Computed values

According to r²SCAN, crystalline Si3Ge (P-4m2) with 7.5×10²⁰ cm⁻³ of Bi impurities at 6.25% Ge-site occupancy (atomically ordered alloy, neutral dopants on a regular lattice, r2SCAN cell of the dopant-free crystal, SOC off) (remark: the same calculation in HSE06 missed its lab check) has a c-axis electron conductivity mass of the pristine host under equivalent rigid-band n-type doping of 0.426 m₀ and a conductivity effective mass perpendicular to c (pristine host, rigid-band model, same electron density) of 0.453 m₀.

At the TASK on r2SCAN geometries level, crystalline Si3Ge (P-4m2) with 2.5×10²⁰ cm⁻³ of As impurities at 0.694% Si-site occupancy (ordered alloy, periodic array of neutral dopants, site beside 2 Si and 2 Ge, at the undoped r2SCAN lattice, site symmetry mm2, no spin-orbit coupling) (remark: the same calculation in HSE06 missed its lab check; another form is close in energy, and other methods may prefer it) shows a c-axis electron conductivity mass of the pristine host under equivalent rigid-band n-type doping of 0.321 m₀ and a conductivity effective mass perpendicular to c (pristine host, rigid-band model, same electron density) of 0.557 m₀.

According to TASK on r2SCAN+rVV10 geometries, Nb-doped 2H-MoSe2 (P63/mmc) with 4.17% of Mo sites substituted (6.7×10²⁰ cm⁻³) (layered crystal in bulk form, neutral dopant superlattice, r2SCAN+rVV10 cell parameters of the undoped host, SOC excluded) (remark: the same calculation in HSE06 missed its lab check) has an optical effective mass along c of the undoped host in the rigid-band approximation at the same hole concentration of 1.22 m₀ and a m_opt,⊥c of the pristine host under rigid-band hole doping to the same carrier concentration of 0.854 m₀.

At the r2SCAN on r2SCAN+rVV10 geometries level, Re-doped 2H-MoS2 (P63/mmc, 12.5% of Mo sites substituted, 2.3×10²¹ cm⁻³) (layered crystal in bulk form, neutral dopant superlattice, r2SCAN+rVV10 cell parameters of the undoped host, SOC excluded) (remark: the same calculation in HSE06 missed its lab check) shows a c-axis electron conductivity mass of the pristine host under equivalent rigid-band n-type doping of 1.11 m₀ and a conductivity effective mass perpendicular to c (pristine host, rigid-band model, same electron density) of 0.712 m₀.

According to HSE06 on r2SCAN geometries, SnO2 (tetragonal, P42/mnm) with 1.56% F occupancy of the O site (8.6×10²⁰ cm⁻³) (periodic charge-neutral doping, pristine r2SCAN lattice constants, SOC not included) (remark: this method missed its lab check) has a c-axis electron conductivity mass of the pristine host under equivalent rigid-band n-type doping of 0.316 m₀ and a conductivity effective mass perpendicular to c (pristine host, rigid-band model, same electron density) of 0.389 m₀.

According to TASK on r2SCAN geometries, hexagonal SiC (4H, P6₃mc) containing 7.6×10²⁰ B atoms/cm³ in place of 1.56% of the Si atoms (periodically repeated neutral dopants, h site coordinated by 4 C, r2SCAN lattice constants of the pristine host, site symmetry 3m, no SOC) (remark: the same calculation in HSE06 missed its lab check; another form is close in energy, and other methods may prefer it) has an optical effective mass along c of the undoped host in the rigid-band approximation at the same hole concentration of 0.990 m₀ and a m_opt,⊥c of the pristine host under rigid-band hole doping to the same carrier concentration of 1.08 m₀.

According to LAK on r2SCAN geometries, SnO2 (tetragonal, P42/mnm) with 2.08% Nb occupancy of the Sn site (5.7×10²⁰ cm⁻³) (periodic charge-neutral doping, pristine r2SCAN lattice constants, SOC not included) (remark: the same calculation in HSE06 missed its lab check; dopant states pin the Fermi level, so the carrier count is an estimate) has a c-axis electron conductivity mass of the pristine host under equivalent rigid-band n-type doping of 0.292 m₀ and a conductivity effective mass perpendicular to c (pristine host, rigid-band model, same electron density) of 0.355 m₀.

At the TASK on r2SCAN geometries level, R3m InGaZnO4 with 11.1% of the In atoms replaced by W (1.4×10²¹ cm⁻³) (Ga and Zn on separate crystal planes, periodically arranged neutral dopants, cell fixed to the undoped r2SCAN one, site point group m, spin-orbit interaction omitted) (remark: the same calculation in HSE06 missed its lab check; dopant states pin the Fermi level, so the carrier count is an estimate) shows a c-axis electron conductivity mass of the pristine host under equivalent rigid-band n-type doping of 0.335 m₀ and a conductivity effective mass perpendicular to c (pristine host, rigid-band model, same electron density) of 0.333 m₀.

According to LAK on r2SCAN geometries, R3m InGaZnO4 with 25% of the Ga atoms replaced by Sn (3.1×10²¹ cm⁻³) (ordered uncharged dopants in a crystal with separate gallium and zinc layers, r2SCAN-optimized lattice of the undoped material, spin-orbit effects ignored) (remark: the same calculation in HSE06 missed its lab check) has a c-axis electron conductivity mass of the pristine host under equivalent rigid-band n-type doping of 0.960 m₀ and a conductivity effective mass perpendicular to c (pristine host, rigid-band model, same electron density) of 0.555 m₀.

According to TASK on r2SCAN geometries, R3m InGaZnO4 with 11.1% of the Zn atoms replaced by Zr (1.4×10²¹ cm⁻³) (ordered uncharged dopants in a crystal with separate gallium and zinc layers, r2SCAN-optimized lattice of the undoped material, spin-orbit effects ignored) (remark: the same calculation in HSE06 missed its lab check) has a c-axis electron conductivity mass of the pristine host under equivalent rigid-band n-type doping of 1.08 m₀ and a conductivity effective mass perpendicular to c (pristine host, rigid-band model, same electron density) of 0.531 m₀.

At the r²SCAN level, 4H-SiC (P63mc) with As on 0.781% of the Si sites (3.8×10²⁰ cm⁻³) (periodic array of neutral dopants, site beside 4 C (quasi-cubic), at the undoped r2SCAN lattice, site symmetry 3m, no spin-orbit coupling) (remark: the same calculation in HSE06 missed its lab check; another form is close in energy, and other methods may prefer it) shows a c-axis electron conductivity mass of the pristine host under equivalent rigid-band n-type doping of 0.450 m₀ and a conductivity effective mass perpendicular to c (pristine host, rigid-band model, same electron density) of 0.389 m₀.

According to LAK on r2SCAN geometries, InGaZnO4 (R3m) with Ta on 25% of the In sites (3.1×10²¹ cm⁻³) (crystal with Ga and Zn in separate layers, periodic array of neutral dopants, at the undoped r2SCAN lattice, no spin-orbit coupling) (remark: the same calculation in HSE06 missed its lab check) has a c-axis electron conductivity mass of the pristine host under equivalent rigid-band n-type doping of 0.960 m₀ and a conductivity effective mass perpendicular to c (pristine host, rigid-band model, same electron density) of 0.555 m₀.

At the TASK on r2SCAN geometries level, ZnO (P63mc) with In on 2.08% of the Zn sites (8.8×10²⁰ cm⁻³) (periodic array of neutral dopants, at the undoped r2SCAN lattice, no spin-orbit coupling) (remark: the same calculation in HSE06 missed its lab check) shows a c-axis electron conductivity mass of the pristine host under equivalent rigid-band n-type doping of 0.420 m₀ and a conductivity effective mass perpendicular to c (pristine host, rigid-band model, same electron density) of 0.439 m₀.

At the TASK on r2SCAN geometries level, R3m InGaZnO4 with 25% of the Zn atoms replaced by La (3.1×10²¹ cm⁻³) (ordered uncharged dopants in a crystal with separate gallium and zinc layers, r2SCAN-optimized lattice of the undoped material, spin-orbit effects ignored) (remark: the same calculation in HSE06 missed its lab check) shows a c-axis electron conductivity mass of the pristine host under equivalent rigid-band n-type doping of 1.07 m₀ and a conductivity effective mass perpendicular to c (pristine host, rigid-band model, same electron density) of 0.549 m₀.

According to LAK on r2SCAN geometries, InGaZnO4:Zr (R3m) at a doping concentration of 4.9×10²⁰ cm⁻³ (4% of Ga replaced) (ordered uncharged dopants in a crystal with separate gallium and zinc layers, r2SCAN-optimized lattice of the undoped material, spin-orbit effects ignored) (remark: the same calculation in HSE06 missed its lab check) has a c-axis electron conductivity mass of the pristine host under equivalent rigid-band n-type doping of 0.361 m₀ and a conductivity effective mass perpendicular to c (pristine host, rigid-band model, same electron density) of 0.358 m₀.

According to TASK on r2SCAN geometries, R3m InGaZnO4 with 25% of the Zn atoms replaced by Al (3.1×10²¹ cm⁻³) (ordered uncharged dopants in a crystal with separate gallium and zinc layers, r2SCAN-optimized lattice of the undoped material, spin-orbit effects ignored) (remark: the same calculation in HSE06 missed its lab check) has a c-axis electron conductivity mass of the pristine host under equivalent rigid-band n-type doping of 1.07 m₀ and a conductivity effective mass perpendicular to c (pristine host, rigid-band model, same electron density) of 0.549 m₀.

At the r²SCAN level, the 4H polytype of SiC (P6₃mc) with phosphorus substituted for 2.08% of its carbon atoms (1.0×10²¹ dopants per cm³) (periodically repeated neutral dopants, h site coordinated by 4 Si, r2SCAN lattice constants of the pristine host, site symmetry 3m, no SOC) (remark: the same calculation in HSE06 missed its lab check; another form is close in energy, and other methods may prefer it) shows a c-axis electron conductivity mass of the pristine host under equivalent rigid-band n-type doping of 0.613 m₀ and a conductivity effective mass perpendicular to c (pristine host, rigid-band model, same electron density) of 0.374 m₀.

According to r²SCAN, 4H-SiC (P63mc) with B on 2.78% of the Si sites (1.3×10²¹ cm⁻³) (periodic array of neutral dopants, site beside 4 C (hexagonal), at the undoped r2SCAN lattice, site symmetry 3m, no spin-orbit coupling) (remark: the same calculation in HSE06 missed its lab check; another form is close in energy, and other methods may prefer it) has an optical effective mass along c of the undoped host in the rigid-band approximation at the same hole concentration of 0.988 m₀ and a m_opt,⊥c of the pristine host under rigid-band hole doping to the same carrier concentration of 1.11 m₀.

According to TASK on r2SCAN geometries, InGaZnO4 (R3m) with Ge on 6.25% of the Ga sites (7.7×10²⁰ cm⁻³) (crystal with Ga and Zn in separate layers, periodic array of neutral dopants, at the undoped r2SCAN lattice, no spin-orbit coupling) (remark: the same calculation in HSE06 missed its lab check) has a c-axis electron conductivity mass of the pristine host under equivalent rigid-band n-type doping of 0.414 m₀ and a conductivity effective mass perpendicular to c (pristine host, rigid-band model, same electron density) of 0.396 m₀.

According to HSE06 on r2SCAN geometries, O-doped GaN (P63mc, 2.78% of N sites substituted, 1.2×10²¹ cm⁻³) (periodic charge-neutral doping, pristine r2SCAN lattice constants, SOC not included) (remark: this method missed its lab check) has a c-axis electron conductivity mass of the pristine host under equivalent rigid-band n-type doping of 0.413 m₀ and a conductivity effective mass perpendicular to c (pristine host, rigid-band model, same electron density) of 0.465 m₀.

At the HSE06 on r2SCAN+rVV10 geometries level, As-doped 2H-WSe2 (P63/mmc) with 2.08% of Se sites substituted (6.7×10²⁰ cm⁻³) (layered crystal in bulk form, neutral dopant superlattice, r2SCAN+rVV10 cell parameters of the undoped host, SOC excluded) (remark: this method missed its lab check) shows an optical effective mass along c of the undoped host in the rigid-band approximation at the same hole concentration of 1.18 m₀ and a m_opt,⊥c of the pristine host under rigid-band hole doping to the same carrier concentration of 0.664 m₀.

At the TASK on r2SCAN geometries level, Al-doped ZnO (P63mc, 1.39% of Zn sites substituted, 5.9×10²⁰ cm⁻³) (periodic charge-neutral doping, pristine r2SCAN lattice constants, SOC not included) (remark: the same calculation in HSE06 missed its lab check) shows a c-axis electron conductivity mass of the pristine host under equivalent rigid-band n-type doping of 0.386 m₀ and a conductivity effective mass perpendicular to c (pristine host, rigid-band model, same electron density) of 0.404 m₀.

At the LAK on r2SCAN geometries level, R3m InGaZnO4 with 11.1% of the Ga atoms replaced by Ta (1.4×10²¹ cm⁻³) (ordered uncharged dopants in a crystal with separate gallium and zinc layers, r2SCAN-optimized lattice of the undoped material, spin-orbit effects ignored) (remark: the same calculation in HSE06 missed its lab check) shows a c-axis electron conductivity mass of the pristine host under equivalent rigid-band n-type doping of 0.957 m₀ and a conductivity effective mass perpendicular to c (pristine host, rigid-band model, same electron density) of 0.535 m₀.

At the HSE06 on r2SCAN geometries level, Se-doped GaN (P63mc, 2.78% of N sites substituted, 1.2×10²¹ cm⁻³) (periodic charge-neutral doping, pristine r2SCAN lattice constants, SOC not included) (remark: this method missed its lab check) shows a c-axis electron conductivity mass of the pristine host under equivalent rigid-band n-type doping of 0.413 m₀ and a conductivity effective mass perpendicular to c (pristine host, rigid-band model, same electron density) of 0.465 m₀.

At the TASK on r2SCAN+rVV10 geometries level, Nb-doped 2H-MoSe2 (P63/mmc) with 2% of Mo sites substituted (3.2×10²⁰ cm⁻³) (layered crystal in bulk form, neutral dopant superlattice, r2SCAN+rVV10 cell parameters of the undoped host, SOC excluded) (remark: the same calculation in HSE06 missed its lab check) shows an optical effective mass along c of the undoped host in the rigid-band approximation at the same hole concentration of 1.13 m₀ and a m_opt,⊥c of the pristine host under rigid-band hole doping to the same carrier concentration of 0.826 m₀.

At the TASK on r2SCAN geometries level, R3m InGaZnO4 with 11.1% of the Zn atoms replaced by Nb (1.4×10²¹ cm⁻³) (ordered uncharged dopants in a crystal with separate gallium and zinc layers, r2SCAN-optimized lattice of the undoped material, spin-orbit effects ignored) (remark: the same calculation in HSE06 missed its lab check) shows a c-axis electron conductivity mass of the pristine host under equivalent rigid-band n-type doping of 0.557 m₀ and a conductivity effective mass perpendicular to c (pristine host, rigid-band model, same electron density) of 0.444 m₀.

According to TASK on r2SCAN+rVV10 geometries, Nb-doped 2H-WS2 (P63/mmc) with 3.12% of W sites substituted (5.7×10²⁰ cm⁻³) (layered crystal in bulk form, neutral dopant superlattice, r2SCAN+rVV10 cell parameters of the undoped host, SOC excluded) (remark: the same calculation in HSE06 missed its lab check) has an optical effective mass along c of the undoped host in the rigid-band approximation at the same hole concentration of 0.914 m₀ and a m_opt,⊥c of the pristine host under rigid-band hole doping to the same carrier concentration of 0.675 m₀.

According to r²SCAN, Si3Ge (P-4m2) doped to a level of 2.5×10²⁰/cm³ by replacing 2.08% of its Ge with P (atomically ordered alloy, neutral dopants on a regular lattice, r2SCAN cell of the dopant-free crystal, SOC off) (remark: the same calculation in HSE06 missed its lab check) has a c-axis electron conductivity mass of the pristine host under equivalent rigid-band n-type doping of 0.328 m₀ and a conductivity effective mass perpendicular to c (pristine host, rigid-band model, same electron density) of 0.521 m₀.

At the HSE06 on r2SCAN geometries level, the 4H polytype of SiC (P6₃mc) with arsenic substituted for 2.08% of its silicon atoms (1.0×10²¹ dopants per cm³) (neutral dopant in a periodic supercell, quasi-cubic site with 4 C neighbors, undoped r2SCAN lattice parameters, 3m site symmetry, without SOC) (remark: this method missed its lab check; another form is close in energy, and other methods may prefer it) shows a c-axis electron conductivity mass of the pristine host under equivalent rigid-band n-type doping of 0.616 m₀ and a conductivity effective mass perpendicular to c (pristine host, rigid-band model, same electron density) of 0.364 m₀.

According to HSE06 on r2SCAN geometries, R3m InGaZnO4 with 11.1% of the Zn atoms replaced by Sb (1.4×10²¹ cm⁻³) (ordered uncharged dopants in a crystal with separate gallium and zinc layers, r2SCAN-optimized lattice of the undoped material, spin-orbit effects ignored) (remark: this method missed its lab check) has a c-axis electron conductivity mass of the pristine host under equivalent rigid-band n-type doping of 0.534 m₀ and a conductivity effective mass perpendicular to c (pristine host, rigid-band model, same electron density) of 0.424 m₀.

According to r²SCAN, B-doped Si3Ge (P-4m2, 1.5×10²¹ cm⁻³, 4.17% of Si sites substituted) (ordered alloy, periodic array of neutral dopants, site beside 4 Si, at the undoped r2SCAN lattice, site symmetry -42m, no spin-orbit coupling) (remark: the same calculation in HSE06 missed its lab check; another form is close in energy, and other methods may prefer it) has an optical effective mass along c of the undoped host in the rigid-band approximation at the same hole concentration of 0.374 m₀ and a m_opt,⊥c of the pristine host under rigid-band hole doping to the same carrier concentration of 0.373 m₀.

According to HSE06 on r2SCAN geometries, Bi-doped Si3Ge (P-4m2, 1.5×10²¹ cm⁻³, 12.5% of Ge sites substituted) (atomically ordered alloy, neutral dopants on a regular lattice, r2SCAN cell of the dopant-free crystal, SOC off) (remark: this method missed its lab check) has a c-axis electron conductivity mass of the pristine host under equivalent rigid-band n-type doping of 0.470 m₀ and a conductivity effective mass perpendicular to c (pristine host, rigid-band model, same electron density) of 0.435 m₀.